Computed values

Compound  Space group  Case  Method  Result
InAlSb2  P3m1  +2.4% biaxial strain in the (0001) plane  GGA-PBE  energy relative to the unstrained cell 10.81 meV/atom; mean in-plane stress, positive in tension 2.082 GPa
NaLiLu2O4  I-4m2  -  AM05  hole mass (harmonic mean over directions) 0.852 m_e
TiNbAlC  P-3m1  under biaxial strain of +1.5% in the (0001) plane, other dimensions fixed  GGA-PBE  mean distance to the nearest neighbour 2.352 Å; shortest distance from Nb to its first shell of neighbours 2.191 Å; longest distance from Nb to its first shell of neighbours 2.191 Å
HfNb2N3  P2/m  -  PET-OMat-S (machine-learned potential)  volume 11.3 Å³/atom